Within RPBE ΔSCF on r2SCAN+rVV10 geometries, a surface W atom (bonded to 10 W, and to N of the adsorbate; 0.1 Å above the adsorbate-free surface's top heavy atom; one of 3 alike) beside the adsorbed product of the step Hf(NMe2)4 → Hf(NMe2)3* + NMe2* on bare W(110) surface (coverage 0.88 per nm²) (remark: its lab check passed, but had no case like this; the product may have lower forms) is found to have a BE(W 4f7/2) relative to the Fermi edge with single-line experimental calibration of 31.21 eV and a W 4f7/2 BE shift from the substrate signal of -0.18 eV.